Crystal  Case  Functional  Remark  Hopping barrier to a neighbouring vacant Ta site [eV]
P-for-Ta substitution in amorphous Ta$_4$N  mean over sites  PBEsol on r2SCAN geometries  not checked against measurements; a learned potential made the glass; some hops don't start from their lowest state; some hops end in hardly any well; sites were chosen for an easy hop of the host's atom  1.66